Calculated properties

- Rb$_{2}$Pt(CN)$_{4}$ (rubidium tetracyanoplatinate(II)) (Imma), substitutional phosphorus on the nitrogen site ($\mathrm{P_{N}}$), 8g, (x, y, z) = (0.25, 0.53, 0.25), μ$_{i}$ fixed by the compound's decomposition phases: r2SCAN with HSE06 band edges formation energy with Fermi level at valence band top (charge +2) 3.73 eV, formation energy with Fermi level at valence band top (charge +1) 3.32 eV, formation energy with Fermi level at valence band top (charge 0) 3.98 eV
- HgTeS (S content 62.9%) (F-43m), randomly substituted solid solution: r2SCAN+rVV10 formation energy -0.2 eV per atom
- wurtzite AlN (P63mc), O on N's site next to interstitial N: PBE0 (remark: the host may rearrange around O_N–N_i(+1)) transition level above valence band (+1/0) 2.13 eV
- CuYBaTe$_{2}$Se (Cmcm), substitutional zirconium on the yttrium site ($\mathrm{Zr_{Y}}$): r2SCAN+rVV10 with HSE06 band edges (remark: further charges may be stable) unpaired electrons (charge +1) 0.00, unpaired electrons (charge 0) 1